MnCo4Te6 [R-3]; GGA-PBEsol (remark: not the ground state); lattice constant a: 6.706 Å; lattice constant c: 15.73 Å; density: 8.588 g/cm³; mean distance to the nearest neighbour: 2.547 Å; shortest distance from Te to its first shell of neighbours: 2.545 Å; longest distance from Te to its first shell of neighbours: 2.644 Å
Nb4W5Mo [P4/mmm]; r²SCAN; lattice constant a: 3.213 Å; lattice constant c: 16.11 Å; density: 13.85 g/cm³; mean distance to the nearest neighbour: 2.776 Å